Calculated properties

IrAlF6 in R-3 / DFT-HSE06 / electron effective mass 2.35 electron masses
O3 S1 Zn4 in I-42m, #121 / optB88-vdW / electron effective mass 0.15 electron masses
β-cristobalite SiO2 in I-42d, -2.4% biaxial strain in the (100) plane / optB88-vdW / electron effective mass 0.55 electron masses; vs measured: SiO2 (amorphous): electron mass = 0.5 m_e (film, tunnelling effective mass, thermally grown thin oxide, Fowler-Nordheim tunnelling)
CH7P7O4 in Pc, +2% biaxial strain in the (100) plane, other dimensions held / HISS / electron effective mass 2.44 electron masses